DFT results

Q: What does DD-PBE0 on HSE06 geometries give for a S_Ge-B_Ge pair in germanium-I (at the measured lattice, charge 0, spin 1/2, about Cs symmetry, nucleus: Ge with 4 Ge at 2.44 to 2.45 Å, 6.1 Å from the atom with the most spin) (remark: the isotropic part lacks core polarization)?
A: The isotropic ⁷³Ge hyperfine coupling a is -12.6 MHz and the axial ⁷³Ge hyperfine coupling b (A∥ = a + 2b) is -1.29 MHz.